Calculated properties

We ran HSE06 on a Si vacancy near the interface of SiO2 on 4H-SiC(11-20) (on the 4H-SiC side, 3.8 Å from interface 2, site with 4 C nearest neighbors) (remark: one site in one model; this method missed its lab check) and found that its Fermi level above the amorphous SiO2 VBM at which charge states -2 and -3 have equal formation energy is 4.94 eV and its E_c − E(-2/-3), amorphous SiO2 is 2.53 eV.